First-principles data

L12 AuCu3 (Pm-3m) / GGA-PBE / DOS within ~0.2 eV of EF 0.296 states/eV per atom / average vF 8.376 10⁵ m/s
ordered Ta0.75Nb0.25C (R-3m), under biaxial strain of +3% in the (0001) plane / DFT-LDA / DOS within ~0.2 eV of EF 0.348 states/eV per atom / average in-plane stress (σxx + σyy)/2 (tensile > 0) 17.39 GPa
Ag5 In4 Sn1 (Cm), under biaxial strain of -1% in the (010) plane / r²SCAN / DOS within ~0.2 eV of EF 0.324 states/eV per atom / average in-plane stress (σxx + σyy)/2 (tensile > 0) -0.667 GPa
InGaP2 (Pmmn) / LAK / DOS within ~0.2 eV of EF 0.457 states/eV per atom
Mo1 Nb1 (Cmmm), under biaxial strain of +3% in the (100) plane, other dimensions fixed / r²SCAN / DOS within ~0.2 eV of EF 0.718 states/eV per atom / average vF 6.774 10⁵ m/s / E_strain 44.92 meV/atom / average in-plane stress (σxx + σyy)/2 (tensile > 0) 13.79 GPa
Ag1 In1 (P4/mmm), at the lattice parameters of CuIn / r²SCAN / DOS within ~0.2 eV of EF 0.290 states/eV per atom / average vF 11.96 10⁵ m/s
TaSe2, sheet, +3% uniaxial strain along a shortest lattice vector, other dimensions held / DFT-LDA / DOS within ~0.2 eV of EF 0.791 states/eV per atom / E_strain 9.397 meV/atom / σ2D (uniaxial, tensile positive) 2.894 N/m
Br1 Nb1 Sb1 (P3m1), under biaxial strain of +0.5% in the (0001) plane / PBE+D3(BJ) / DOS within ~0.2 eV of EF 0.712 states/eV per atom / average vF 3.435 10⁵ m/s / E_strain 0.658 meV/atom / average in-plane stress (σxx + σyy)/2 (tensile > 0) 0.813 GPa
Co1 Fe1 Ni1 Pt1 (Pmmm), under biaxial strain of -1.6% in the (010) plane / optB88-vdW / DOS within ~0.2 eV of EF 0.734 states/eV per atom / average vF 3.710 10⁵ m/s / spin polarisation near the Fermi level -46.79 % / maximum spin magnetic moment on a single atom 2.920 μ_B / E_strain 5.833 meV/atom / average in-plane stress (σxx + σyy)/2 (tensile > 0) -4.177 GPa
WSSe (P3m1), on the lattice of GeSSe / DFT-LDA / DOS within ~0.2 eV of EF 0.397 states/eV per atom / average vF 2.648 10⁵ m/s
cubic perovskite SrNbO3 (Pm-3m), -1% uniaxial strain parallel to [110] / DFT-LDA / DOS within ~0.2 eV of EF 0.225 states/eV per atom / E_strain 0.728 meV/atom / uniaxial normal stress (compression negative) -1.927 GPa
Br3 Li2 (R-3c) / revPBE / DOS within ~0.2 eV of EF 1.048 states/eV per atom